Computed values

## CaAg$_{2}$Sn$_{3}$ (space group P6/mmm)
PBEsol+SOC results
remark: doubtful: it includes the strain energy of another functional's geometry
energy of formation: -0.16 eV/atom

## TiSiC$_{2}$ (space group P6$_{3}$mc), at 5 GPa
GLLB-SC results
theoretical smallest direct gap: 2.003 eV